Within rev-vdW-DF2//r2SCAN+rVV10, the reaction SiH4(g) → SiH3* + H* (dissociative adsorption) at two neighbouring rebonded atoms at a step's foot (bare Si and bare Si) on otherwise hydrogen-covered silicon (001)-(2×1) surface with SB steps in the rebonded configuration (4.73 nm² cell) (remark: not checked against measurements) is found to have an adsorption energy before reaction (negative if bound) of -0.23 eV and a reaction energy ΔE, separated reactants → product of -2.47 eV.